DFT results

InAlO$_{3}$ [R-3c]
functional: PBEsol
single-crystal elastic constant C33: 304.4 GPa
single-crystal elastic constant C44: 93.04 GPa
highest Γ-point phonon frequency of the simulation cell: 702.8 cm-1
ν (Hill average): 0.328
longitudinal wave velocity of the polycrystalline aggregate: 6.867 km s⁻¹
v$_{t}$ (polycrystal): 3.474 km s⁻¹

Be3Mg [P-6m2]
functional: r²SCAN
single-crystal elastic constant C33: 219.1 GPa
single-crystal elastic constant C44: 96.50 GPa